DFT results

With DFT (r2SCAN), we obtain for CaY2Au4Zn (space group R-3m) a width of hyperbolic range of 0.00 eV and a mean interband ε2 from 800 to 2500 nm of 39.
Calculations on Sr3ScNb2O9 (space group P-3m1) with DFT (r2SCAN) yield a width of hyperbolic range of 0.03 eV and a mean interband ε2 from 800 to 2500 nm of 0.26.
With DFT (r2SCAN), we obtain for YZr (space group Cmcm) a width of hyperbolic range of 0.00 eV and a mean interband ε2 from 800 to 2500 nm of 29.
Calculations on Sr3Au3Sn2 (space group Cmcm) with DFT (r2SCAN) yield a width of hyperbolic range of 0.00 eV and a mean interband ε2 from 800 to 2500 nm of 24.